{"formula": "Mo2S3", "sg": "P21/m", "xc": "PBE", "shortest bond length from Mo to its first coordination sphere [Å]": 2.334, "longest center-to-vertex distance in the Mo coordination polyhedron [Å]": 2.837}
{"formula": "Mo4SSe7", "sg": "Pm", "xc": "r²SCAN+D3(BJ)", "shortest bond length from Mo to its first coordination sphere [Å]": 2.404, "longest center-to-vertex distance in the Mo coordination polyhedron [Å]": 2.535}
{"formula": "MoO3-II", "sg": "P21/m", "xc": "rev-vdW-DF2", "shortest bond length from Mo to its first coordination sphere [Å]": 1.684, "longest center-to-vertex distance in the Mo coordination polyhedron [Å]": 1.947}
{"formula": "Ti2HfMoC4", "sg": "P2/m", "xc": "PBE", "shortest bond length from Mo to its first coordination sphere [Å]": 2.203, "longest center-to-vertex distance in the Mo coordination polyhedron [Å]": 2.209}
{"formula": "Ta2Nb2Mo2C3", "sg": "C2/m", "xc": "PBEsol", "shortest bond length from Mo to its first coordination sphere [Å]": 2.131, "longest center-to-vertex distance in the Mo coordination polyhedron [Å]": 2.139}
{"formula": "ZrVMoSi6", "sg": "P2", "xc": "PBEsol", "shortest bond length from Mo to its first coordination sphere [Å]": 2.533, "longest center-to-vertex distance in the Mo coordination polyhedron [Å]": 2.763}